First-principles data

r2SCAN+rVV10 run on C₁₆H₂₀Cl₂N₄O₄ (space group C2, #5) finished: formation energy from the elements = -0.35 eV/atom
r2SCAN meta-GGA run on FrPbCO₃F (space group P6̄m2, #187) finished: formation energy from the elements = -1.89 eV/atom
r2SCAN+rVV10 run on CdNa₂Rb₂P₂ (space group R3̄m, #166) finished: formation energy from the elements = -0.40 eV/atom
r2SCAN meta-GGA run on Ta6RhPt (space group Pm-3) finished: formation energy from the elements = -0.41 eV/atom
r2SCAN meta-GGA run on In3Al (space group R-3m) finished: formation energy from the elements = 0.12 eV/atom
r2SCAN meta-GGA run on AlCo₂Y₆ (space group Immm, #71) finished: formation energy from the elements = -0.17 eV/atom
r2SCAN meta-GGA run on CoRuP (space group P4/nmm) finished: formation energy from the elements = -0.46 eV/atom
r2SCAN meta-GGA run on NaPuO₅As (space group C2/c, #15) finished: formation energy from the elements = -2.33 eV/atom